Simulation summary

Formula, Symmetry, Theory, Remark, Result
orthorhombic FeCoF4 (iron cobalt fluoride), No. 65, SevenNet-0 (machine-learned potential), -, atomic volume 12.5 Å^3/atom
trigonal TiMoN2 (titanium molybdenum nitride), No. 164, PBEsol, without LO-TO splitting, highest Γ-point phonon frequency 623 cm^-1